DFT results

Within revPBE, AlGaNAs (space group #25) (remark: doubtful: it includes the strain energy of another functional's geometry) is found to have a formation enthalpy of -0.25 eV per atom.
TiCu2MgO4 (space group #187) was studied in PET-OMat-S (machine-learned potential) (remark: without LO-TO splitting), where its highest optical phonon frequency at Γ equals 506 1/cm.
SnSiGe2 (space group R3m) (+0.8% biaxial strain in the (0001) plane) was studied in MACE-MPA-0 (machine-learned potential), where its strain energy equals 1.079 meV per atom and its average in-plane stress (tensile positive) equals 0.845 GPa.
AuCuIn2Sn4 (space group P-3m1) (-1.6% biaxial strain in the (10-10) plane) was studied in PBE+D3, where its calculated bandgap energy equals 0.00 eV.